Computed values

HSE gives Lu₂ZrN₃ (space group P3̄m1) an elastic constant C33 of 432.6 GPa, an elastic constant C44 of 169.1 GPa, a Poisson's ratio (Hill average) of 0.191, a longitudinal speed of sound in a polycrystal of 6.462 km/s, a transverse speed of sound in a polycrystal of 3.994 km/s and an elastic Debye temperature of 560.9 K.

TPSSh gives Sr₃GeO₅ (space group P4̄3m) (pressure: 15 GPa) a calculated smallest direct gap of 3.741 eV.